amorphous InGaZnO4, H atom (of a hydroxyl; nearest O at 1.015 and 1.55 Å; its O has Ga at 1.88 Å (which has 4 O), Ga at 2.06 Å (6 O), In at 2.57 Å (6 O)) at interstitial H (charge -1; as a hydroxyl; nearest metals Ga at 2.4 Å, Ga at 2.5 Å, Ga at 2.7 Å, In at 2.8 Å and Ga at 2.9 Å) / LAK on r²SCAN geometries (remark: such values missed their lab check, which had only other elements; a learned potential made the glass; it may ionize in a larger cell; metals trap two of the electrons, and in HSE06 such forms are almost never as stable as charge +1) / quadrupole coupling C_Q of ²H 0.154 MHz / field-gradient asymmetry η 0.11